DFT results

formula & system & functional & remark & result \\
\hline
Mo(cyclo[CCHCHCHCH]) on the Mo(111) surface & - & r2SCAN+rVV10//rev-vdW-DF2 & the same calculation in rev-vdW-DF2 missed its lab check & energy of formation from Mo(s), CH4(g) and H2(g) 4.67 eV \\
α-cristobalite SiO2(101) with 4.9 Si-CH3 per nm² & etch step (*O)3Si(CH3) + H2O(g) → (*O)3Si(OH) + CH4(g) (H2O replacing CH3), in-plane cell area of 1.63 nm² & transition-state theory on HSE06-D3(BJ)//r2SCAN+rVV10 with a CCSD(T) cluster correction & r2SCAN+rVV10 missed its lab check on barriers & log base 10 of the number of barrier crossings per second per open site from the gas at 25 °C and 1 Torr -35.4; log base 10 of the number of barrier crossings per second per open site from the gas at 250 °C and 1 Torr -19.4; log base 10 of the number of barrier crossings per second per open site from the gas at 600 °C and 1 Torr -10.8; log10 of the forward rate constant (s⁻¹) at 25 °C, starting from the adsorbed reactant -29.5; log10 of the forward rate constant (s⁻¹) at 250 °C, starting from the adsorbed reactant -11.8 \\
InGaZnO4 quenched into the amorphous state at 270 K ps⁻¹ & Zn atom (neighbours O at 1.88, 1.93, 1.98 and 2.32 Å; nearest metal In at 2.80 Å; 4.78 Å from the defect) at an O vacancy holding one H (charge 0; as H on metal; the missing O was bonded to 2 In and 2 Zn; nearest metals Zn at 1.7 Å, Zn at 1.7 Å, In at 2.7 Å, Ga at 3.0 Å and In at 3.2 Å) & LAK on r2SCAN geometries & a learned potential made the glass; the structure isn't a minimum in HSE06; it may ionize in a larger cell; this form is never the stable one in HSE06 & s contribution to the local spin moment in the PAW sphere -0.001 electrons; np↑ − np↓ within the atomic PAW sphere 0.016 electrons; d-orbital spin population in the atom's PAW sphere 0.026 electrons \\
neutral Ni atom interacting with a neutral Nb atom in vacuum & pair energy minus the sum of the isolated-atom energies, lowest state found & scalar-relativistic Hartree-Fock & not checked against measurements & interaction energy ΔE_int at 2 Å 2.931 eV \\